Calculated properties

KLaSn2O6 in P4/mmm by DFT (PBEsol) -> elastic-constant Debye temperature TD 519.0 K
WPI in P-6m2 by r2SCAN+rVV10 -> Fermi-level density of states 0.570 states/eV per atom
W3MoO12 in P4, biaxially strained by -2% in the (001) plane by PET-OMAD-S (machine-learned potential) -> strain energy per atom 5.463 meV/atom, ⟨σ∥⟩ (tension positive) -3.449 GPa
Ga5AlN6 in Cm by DFT (PBE) -> calculated band gap Eg 2.06 eV
α-gallium oxide in R-3c, +1.5% [0001]/[1-100] shear strain by DFT (PBEsol) -> avg. NN distance rNN 1.928 Å, shortest Ga–neighbor distance in the first coordination shell 1.926 Å, longest Ga–neighbour distance in the first coordination sphere 2.097 Å
WMoTe4, 2D sheet, biaxial in-plane strain ε = +0.5% by DFT (PBEsol) -> electron affinity (EA) 3.70 eV
YSc2InN4 in I-4m2, -0.75% biaxial strain in the (001) plane by DFT (r2SCAN) (remark: doubtful) -> ε∞ (isotropic average) 8.925, n_avg (long-wavelength limit, mean over directions) 2.988
Ti2CGe MAX phase, -2.25% axial strain along [0001] at fixed cross-section by DFT (PBEsol) (remark: doubtful) -> Fermi-level density of states 0.385 states/eV per atom
Ta2W3NbC6 in Cm by PET-OMat-S (machine-learned potential) -> G_Hill 194.0 GPa, Young's modulus E in the Hill approximation 484.8 GPa, Poisson's ratio νH in the Hill approximation 0.250, longitudinal sound speed in the polycrystalline material 6.566 km s⁻¹, S-wave velocity of the polycrystalline material 3.793 km s⁻¹, elastic-constant Debye temperature TD 562.5 K
Pb2TiTaO6 in P4/mmm, in the Ba2TiTaO6 lattice by DFT (PBEsol) -> density of states within about 0.2 eV of the Fermi energy 0.315 states/eV per atom, DOS spin polarization near EF 16.44 %, maximum local spin moment 0.308 μB
W2SSe3, sheet, +3% uniaxial strain in its plane, at right angles to a shortest lattice vector by DFT (PBE) -> conduction-band effective mass 0.33 m₀
InGa5P3As3 in Pm, +2% axial strain in the [001] direction by GFN1-xTB (tight binding) -> strain energy per atom 2.515 meV/atom, uniaxial tensile stress (negative in compression) 1.709 GPa